With r2SCAN shifted to the HSE06 gap, we obtain for monoclinic cadmium thiogermanate (Cc, #9) a calculated excess of the optical onset over the energy gap of 0.17 eV, a direct absorption edge (α = 10 μm⁻¹) of 3.89 eV, an absorption coefficient at 589 nm from direct transitions of 0.00 per μm and an ideal solar cell efficiency for a 0.5 μm thick absorber with direct absorption only of 10.4 %.

Calculations on Rb2Nb(IO3)6 (R-3) with r2SCAN shifted to the HSE06 gap yield a calculated excess of the optical onset over the energy gap of 0.10 eV, a direct absorption edge (α = 10 μm⁻¹) of 4.69 eV, an absorption coefficient at 589 nm from direct transitions of 1.0 per μm and an ideal solar cell efficiency for a 0.5 μm thick absorber with direct absorption only of 24.5 %.

With r2SCAN shifted to the HSE06 gap, we obtain for orthorhombic Na₂Ba₄Tc₂O₁₁ (Amm2, #38) a calculated excess of the optical onset over the energy gap of 0.08 eV and a direct absorption edge (α = 10 μm⁻¹) of 1.73 eV.

With r2SCAN+rVV10 shifted to the HSE06 gap, we obtain for orthorhombic Ba₂MnPaS₅ (Cmc2₁, #36) a calculated excess of the optical onset over the energy gap of 0.36 eV, a direct absorption edge (α = 10 μm⁻¹) of 4.25 eV, an absorption coefficient at 589 nm from direct transitions of 0.72 per μm and an ideal solar cell efficiency for a 0.5 μm thick absorber with direct absorption only of 17.2 %.

With r2SCAN+U+rVV10 shifted to the HSE06 gap, we obtain for monoclinic Tl₂In₂CrCl₆ (C2/m, #12) a calculated excess of the optical onset over the energy gap of 0.05 eV, a direct absorption edge (α = 10 μm⁻¹) of 3.87 eV, an absorption coefficient at 589 nm from direct transitions of 0.00 per μm and an ideal solar cell efficiency for a 0.5 μm thick absorber with direct absorption only of 5.8 %.

Calculations on monoclinic CaBiCuSe₃ (P2₁/m, #11) with r2SCAN+rVV10 shifted to the HSE06 gap yield a calculated excess of the optical onset over the energy gap of 0.55 eV, a direct absorption edge (α = 10 μm⁻¹) of 2.71 eV, an absorption coefficient at 589 nm from direct transitions of 0.30 per μm and an ideal solar cell efficiency for a 0.5 μm thick absorber with direct absorption only of 15.5 %.

With r2SCAN shifted to the HSE06 gap, we obtain for monoclinic KNa₃Ag₂As₂ (Pm, #6) a calculated excess of the optical onset over the energy gap of 0.51 eV, a direct absorption edge (α = 10 μm⁻¹) of 1.87 eV, an absorption coefficient at 589 nm from direct transitions of 23 per μm and an ideal solar cell efficiency for a 0.5 μm thick absorber with direct absorption only of 19.8 %.

With r2SCAN shifted to the HSE06 gap, we obtain for KCoRhSe3 (P21/m) a calculated excess of the optical onset over the energy gap of 0.21 eV, a direct absorption edge (α = 10 μm⁻¹) of 1.99 eV, an absorption coefficient at 589 nm from direct transitions of 16 per μm and an ideal solar cell efficiency for a 0.5 μm thick absorber with direct absorption only of 20.8 %.

Calculations on rhombohedral Na₄Pd₃O₈ (R-3m, #166) with r2SCAN shifted to the HSE06 gap yield a calculated excess of the optical onset over the energy gap of 0.08 eV, a direct absorption edge (α = 10 μm⁻¹) of 3.77 eV, an absorption coefficient at 589 nm from direct transitions of 0.00 per μm and an ideal solar cell efficiency for a 0.5 μm thick absorber with direct absorption only of 8.6 %.

With r2SCAN shifted to the HSE06 gap, we obtain for Na9O2Br3 (P-3m1) a calculated excess of the optical onset over the energy gap of 0.55 eV, a direct absorption edge (α = 10 μm⁻¹) of 1.60 eV, an absorption coefficient at 589 nm from direct transitions of 31 per μm and an ideal solar cell efficiency for a 0.5 μm thick absorber with direct absorption only of 17.4 %.

Calculations on K3PaSn2S6 (C2/m) with r2SCAN+rVV10 shifted to the HSE06 gap yield a calculated excess of the optical onset over the energy gap of 0.53 eV, a direct absorption edge (α = 10 μm⁻¹) of 3.02 eV, an absorption coefficient at 589 nm from direct transitions of 0.00 per μm and an ideal solar cell efficiency for a 0.5 μm thick absorber with direct absorption only of 9.3 %.

With r2SCAN+rVV10 shifted to the HSE06 gap, we obtain for monoclinic HgIF (P2₁/m, #11) a calculated excess of the optical onset over the energy gap of 0.28 eV, a direct absorption edge (α = 10 μm⁻¹) of 2.94 eV, an absorption coefficient at 589 nm from direct transitions of 2.9 per μm and an ideal solar cell efficiency for a 0.5 μm thick absorber with direct absorption only of 18.9 %.

With r2SCAN+U shifted to the HSE06 gap, we obtain for monoclinic Co₃Mn₃Ti₂O₁₆ (Cm, #8) a calculated excess of the optical onset over the energy gap of 0.00 eV, a direct absorption edge (α = 10 μm⁻¹) of 2.93 eV, an absorption coefficient at 589 nm from direct transitions of 0.00 per μm and an ideal solar cell efficiency for a 0.5 μm thick absorber with direct absorption only of 8.5 %.

With r2SCAN+rVV10 shifted to the HSE06 gap, we obtain for trigonal CsRbTeSe (P3m1, #156) a calculated excess of the optical onset over the energy gap of 1.90 eV, a direct absorption edge (α = 10 μm⁻¹) of 3.71 eV, an absorption coefficient at 589 nm from direct transitions of 0.66 per μm and an ideal solar cell efficiency for a 0.5 μm thick absorber with direct absorption only of 7.6 %.

Calculations on tetragonal Mn₂TeO₆ (P4₂/mnm, #136) with r2SCAN+U shifted to the HSE06 gap yield a calculated excess of the optical onset over the energy gap of 0.00 eV, a direct absorption edge (α = 10 μm⁻¹) of 2.52 eV, an absorption coefficient at 589 nm from direct transitions of 0.00 per μm and an ideal solar cell efficiency for a 0.5 μm thick absorber with direct absorption only of 12.2 %.

With r2SCAN+U shifted to the HSE06 gap, we obtain for NaTlWF6 (P-31c) a calculated excess of the optical onset over the energy gap of 1.77 eV, a direct absorption edge (α = 10 μm⁻¹) of 6.07 eV, an absorption coefficient at 589 nm from direct transitions of 0.20 per μm and an ideal solar cell efficiency for a 0.5 μm thick absorber with direct absorption only of 1.5 %.

Calculations on monoclinic Sr₄BiI₅ (C2/m, #12) with r2SCAN+rVV10 shifted to the HSE06 gap yield a calculated excess of the optical onset over the energy gap of 0.04 eV, a direct absorption edge (α = 10 μm⁻¹) of 3.05 eV, an absorption coefficient at 589 nm from direct transitions of 2.5 per μm and an ideal solar cell efficiency for a 0.5 μm thick absorber with direct absorption only of 20.3 %.

Calculations on orthorhombic Cs₈Sb₂Te (Immm, #71) with r2SCAN+rVV10 shifted to the HSE06 gap yield a calculated excess of the optical onset over the energy gap of 0.47 eV, a direct absorption edge (α = 10 μm⁻¹) of 2.10 eV, an absorption coefficient at 589 nm from direct transitions of 10 per μm and an ideal solar cell efficiency for a 0.5 μm thick absorber with direct absorption only of 20.7 %.

Calculations on monoclinic Tl₂SnS₃ (C2/m, #12) with r2SCAN+rVV10 shifted to the HSE06 gap yield a calculated excess of the optical onset over the energy gap of 0.27 eV, a direct absorption edge (α = 10 μm⁻¹) of 2.44 eV, an absorption coefficient at 589 nm from direct transitions of 2.5 per μm and an ideal solar cell efficiency for a 0.5 μm thick absorber with direct absorption only of 22.9 %.

With r2SCAN+U shifted to the HSE06 gap, we obtain for monoclinic LiTi₃O₆ (Cm, #8) a calculated excess of the optical onset over the energy gap of 0.27 eV, a direct absorption edge (α = 10 μm⁻¹) of 1.84 eV, an absorption coefficient at 589 nm from direct transitions of 5.9 per μm and an ideal solar cell efficiency for a 0.5 μm thick absorber with direct absorption only of 24.4 %.

Calculations on tetragonal CuIn₅S₈ (P-42m, #111) with r2SCAN shifted to the HSE06 gap yield a calculated excess of the optical onset over the energy gap of 0.05 eV, a direct absorption edge (α = 10 μm⁻¹) of 2.82 eV, an absorption coefficient at 589 nm from direct transitions of 4.1 per μm and an ideal solar cell efficiency for a 0.5 μm thick absorber with direct absorption only of 29.2 %.

Calculations on triclinic NiV₃(PO₄)₆ (P1, #1) with r2SCAN+U shifted to the HSE06 gap yield a calculated excess of the optical onset over the energy gap of 0.07 eV, a direct absorption edge (α = 10 μm⁻¹) of 2.45 eV, an absorption coefficient at 589 nm from direct transitions of 3.1 per μm and an ideal solar cell efficiency for a 0.5 μm thick absorber with direct absorption only of 22.2 %.

Calculations on tetragonal Gd₂W₂O₇ (I4₁/a, #88) with r2SCAN+U shifted to the HSE06 gap yield a calculated excess of the optical onset over the energy gap of 0.51 eV, a direct absorption edge (α = 10 μm⁻¹) of 2.03 eV, an absorption coefficient at 589 nm from direct transitions of 9.4 per μm and an ideal solar cell efficiency for a 0.5 μm thick absorber with direct absorption only of 14.1 %.

Calculations on monoclinic InAlSe₂ (Cm, #8) with r2SCAN+rVV10 shifted to the HSE06 gap yield a calculated excess of the optical onset over the energy gap of 0.78 eV, a direct absorption edge (α = 10 μm⁻¹) of 2.10 eV, an absorption coefficient at 589 nm from direct transitions of 10 per μm and an ideal solar cell efficiency for a 0.5 μm thick absorber with direct absorption only of 13.0 %.